DFT results

NiZnTe3O8 [C2]
functional: PBE+U
unit-cell edge length a: 12.68 Å
lattice parameter b: 5.305 Å
unit-cell parameter c: 11.80 Å
lattice angle β of the conventional cell: 98.80 deg

strontium titanate [Amm2]
functional: hybrid DFT (HSE06)
calculated VBM–CBM gap: 3.42 eV
measured: SrTiO3 (perovskite): band gap 3.2 eV (approximate value)

LiNiSn4 [I4/mcm]
functional: DFT (PBE)
formation energy: -0.17 eV atom⁻¹

Co2PCl [P3m1]
functional: PET-OMat-S (machine-learned potential)
K0: 81 GPa

Mg3Zn3SSe5 [P3m1], on the lattice of Cd3Zn3SSe5
functional: DFT (PBE)
conduction-band effective mass: 0.16 m_e

FeNiGe [P63/mmc], +0.8% biaxial strain in the (11-20) plane
functional: LDA (VWN)
electronic density of states near the Fermi level (within about 0.2 eV): 1.111 states/eV per atom
spin polarisation of the electronic states near the Fermi level: -53.89 %
maximum atom-resolved spin moment: 2.174 Bohr magnetons

Al3PAsSb [P3m1]
functional: DFT (PBEsol)
arithmetic mean of the Voigt and Reuss shear moduli: 36.82 GPa
VRH-averaged elastic modulus E: 93.40 GPa
single-crystal elastic constant C11: 122.1 GPa
single-crystal elastic constant C12: 41.56 GPa
single-crystal elastic constant C13: 35.71 GPa

Pb3Zr2O7 [I4/mmm]
functional: DFT (PBEsol)
remark: doubtful: it includes the strain energy of another functional's geometry
formation energy: -2.27 eV atom⁻¹

Hf2GeSiO8 [Cmmm]
functional: DFT (PBE)
calculated lowest direct bandgap: 1.535 eV

TaSbO5 [Cmcm]
functional: DFT (PBEsol)
remark: doubtful
unit-cell parameter c: 7.426 Å

InAlO3 [P6_3/mmc]
functional: DFT (PBEsol)
calculated lowest direct bandgap: 2.611 eV

Ca2ScNbO6 [Pmm2], on the lattice of Sr2ScNbO6
functional: DFT (PBEsol)
mean nearest-neighbour (NN) spacing: 2.023 Å
Ca-site bond length averaged over the 12 nearest neighbours: 2.857 Å